DFT results

Task: estimate the r²SCAN+U result for YNiF7 in #149.
Answer: ΔHf -2.77 eV atom⁻¹